Simulation summary

Formula	Space group	Case	Method	Remark	Result
Ag6Ga4Al2Se5S7	P1	-	PET-OMat-S+D3(BJ) (machine-learned potential)	-	Voigt–Reuss–Hill shear modulus 17.24 GPa; E_VRH 46.47 GPa; ω_max(Γ) of the simulation cell 430.5 cm⁻¹; enthalpy of mixing ΔH_mix from the I-4 end members Ag3Ga2AlSe6 and Ag3Ga2AlS6 5.662 meV/atom; VRH Poisson's ratio 0.347; longitudinal sound speed in the polycrystalline material 3.859 km s⁻¹
CuZnBi	Cmcm	sheet, 1 layer	rVV10	doubtful	vacuum work function 4.06 eV
RhAl8 (100)	I4/mmm	16.8-Å-thick slab	WC	-	vacuum work function 3.76 eV
LuScS2Br2	-	I substituting for Br (next to 2 Lu) in a sheet, 1 in 12	HSE06 hybrid DFT	-	unit cell dimension a 3.871 Å; unit-cell parameter b 5.183 Å; vertical height h between the lowest and highest atoms 6.272 Å; mean distance between the dopant and its 2 nearest neighbours 2.977 Å; ΔA_atom/A_atom 0.224 %
Pt5Sn	Cmmm	-	TM	doubtful: it includes the strain energy of another functional's geometry	enthalpy of formation -0.28 eV atom⁻¹
Ti5Pd	P2/m	-	DFT (PBEsol)	-	bulk elastic modulus 133 GPa
Ti3Ir2Zn3	P-62m	(10-10) surface, 12.0 Å film	r2SCAN meta-GGA	-	DOS near EF (about ±0.2 eV) 0.726 states/eV per atom
Co4Ni5	I4/mmm	-	MACE-MPA-0 (machine-learned potential)	-	cell volume per atom 10.9 A^3/atom
Nb4AlB	P4/mcc	neutral N interstitial (N_i), periodic cell with 24 atoms	OFR2	-	DOS near EF (about ±0.4 eV) 0.519 states/eV per atom
La2Pd3Ge5	C2/c	neutral antisite Ge on the Pd sublattice (Ge_Pd) (5-fold site), periodic cell with 40 atoms	r2SCAN meta-GGA	-	DOS near EF (about ±0.4 eV) 0.319 states/eV per atom
Cs3KRb2S6	Imm2	-	optB88-vdW	doubtful	harmonic average of the effective mass of holes over crystal directions 2.982 m_e
MgYPdAu	-	(110) surface slab, roughly 12 Å in thickness, outermost Au sites occupied by Ag	HSE06 hybrid DFT	-	theoretical bandgap energy 0.00 eV